ilmenite-type zinc metatitanate (R-3, no. 148) was studied in SG4, where its theoretical electronic band gap equals 3.05 eV. When it is measured, the band gap is 3.1 eV.

Within HISS, Au4MnCu (P2/m, no. 10) is found to have a theoretical electronic band gap of 0.00 eV.

Ba2ZrGeO6 (Fm-3m, no. 225) was studied in PBE0-1/3, where its theoretical electronic band gap equals 7.17 eV.

PdGeS4 (P-1, no. 2) was studied in r²SCAN+rVV10, where its theoretical electronic band gap equals 0.67 eV.

Within MS2, FeMo2Mn (F-43m, no. 216) (remark: doubtful) is found to have a theoretical electronic band gap of 0.00 eV.

Within DD-PBE0, IrAlS (Pmn21) (on the lattice of IrGaS) is found to have a theoretical electronic band gap of 0.90 eV.

Within r²SCAN+D3(BJ), KBC (P6_3/mmc, no. 194) is found to have a theoretical electronic band gap of 0.34 eV.

Within HSE12, NbRh3 (Pm-3m) (+3% biaxial strain in the (110) plane) is found to have a theoretical electronic band gap of 0.00 eV.

SrSnO3 (Cmcm) (+1.6% uniaxial strain along [100], other dimensions held) was studied in HSE06, where its theoretical electronic band gap equals 3.90 eV. In experiments on unstrained SrSnO3 (Pnma), the band gap is 4.0 eV (approximate value).

NbPdGe (P-6m2, no. 187) (constrained to the HfPdGe lattice) was studied in SCAN, where its theoretical electronic band gap equals 0.00 eV.

Within HSE06, BeCdZn2O4 (R3m, no. 160) is found to have a theoretical electronic band gap of 1.91 eV.

ScGaZnO4 (R3m) (-0.75% biaxial strain in the (0001) plane) was studied in HISS, where its theoretical electronic band gap equals 5.14 eV.

Zn2Sb (P63/mmc) was studied in LDA, where its theoretical electronic band gap equals 0.00 eV.

Within LDA (VWN), Li2PbGeSe4 (I-42m, no. 121) is found to have a theoretical electronic band gap of 1.40 eV.

Within HSE06, ScGa2N3 (Immm) (on the lattice of ScIn2N3) is found to have a theoretical electronic band gap of 1.28 eV.

SnGeN2 (I-42d, no. 122) was studied in WC, where its theoretical electronic band gap equals 0.00 eV.